Simulation summary

[HSE06] LiKRbAs in P21/m, monoclinic: mean atomic volume = 32 A^3/atom
[SG4] Be2Zn2Te3S in Pm: calculated band gap = 0.8 eV
[r²SCAN] FeCu2Zn4 in I4/mmm (remark: without LO-TO splitting): highest optical phonon frequency at Γ = 275 cm^-1
[HSE12s] TiSc2S4 in Cmmm, orthorhombic: mean atomic volume = 19 A^3/atom